First-principles data

Within DFT (r2SCAN), cubic double perovskite barium zinc tungstate is found to have a calculated minimum vertical gap between the valence and conduction bands of 3.54 eV.